First-principles data

Crystal	Space group	Case	Method	Result
Fe₃Ge₂	#187	(112̄0)-oriented surface, 5.9 Å thick layer	r²SCAN	magnetic moment 1.43 μB/atom
α-magnesium hydride	#136	(100)-oriented surface, 6.8 Å thick layer	HSE06@PBE	computed band gap 4.32 eV
YSc2In3N6	C2/m	(100) surface, 9.8 Å film	GGA-PBEsol	work function φ 4.38 eV
Na2PtH6	Fm-3m	(111) surface, 12.5 Å film	r²SCAN	E_vac − E_CBM 1.93 eV